Ti2WVO8 (Cm) by GGA-PBEsol => average volume per atom 12.1 Å³/atom
WMoSi4 (C2/m), (100)-oriented surface, 11.7 Å thin film by GGA-PBEsol => WF 4.50 eV
Sc2InAlN4 (P3m1), (11-20)-oriented surface, 3.5 Å thin film by GGA-PBE => CBM depth below vacuum 2.71 eV
w-BN, (11-20)-oriented surface, 7.7 Å thin film by GGA-PBE => mean nearest-neighbor separation 1.500 angstrom, geometric slab thickness excluding atomic radii 6.302 angstrom, minimum interatomic distance 1.418 angstrom
MoCoSi (F-43m), (110)-oriented surface, 3.9 Å thin film by GGA-PBE (remark: doubtful) => electron spin polarization in an energy window around EF -8.14 %
SnSi5Ge6 (P3m1) by GGA-PBEsol => cell parameter a 3.987 angstrom, lattice parameter c 19.58 angstrom
Y4SeSTe4 (Imm2) by PET-OMat-S (machine-learned potential) => average volume per atom 35.2 Å³/atom
Cs2PdF6 (Fm-3m) by GGA-PBEsol (remark: doubtful) => directionally averaged hole effective mass (harmonic mean) 5.711 m_e